First-principles data

thermal atomic layer deposition of Ru on Ru(0001) from Ru(CH2CHCHCH2)(CO)3 and HCOOH, with Ru(CH2CHCHCH2)(CO)3 dosed first (doses: 10 Pa for 2 s then 100 Pa for 10 s, with 5 s purges) was studied in a mean-field microkinetic model on r2SCAN+rVV10//rev-vdW-DF2 (worse than guessing on published processes) (remark: this model missed its lab check; the precursor already loosens a ligand as it lands; the model has no sink for the precursor's carbon, so any that stays limits growth), where its low-temperature edge of the ALD window for temperatures scanned from 50 to 400 °C equals 400 °C.

Rh-on-Rh(111) thermal ALD with cyclopentadienyl(butadiene)rhodium dosed first, NH3 second and H2 third (doses: 10 Pa for 2 s then 100 Pa for 10 s then 100 Pa for 10 s, with 5 s purges) was studied in a mean-field microkinetic model on RPBE//rev-vdW-DF2 (worse than guessing on published processes) (remark: this model missed its lab check; the precursor already loosens a ligand as it lands; the model has no sink for the precursor's carbon, so any that stays limits growth), where its low-temperature edge of the ALD window for temperatures scanned from 50 to 400 °C equals 50 °C.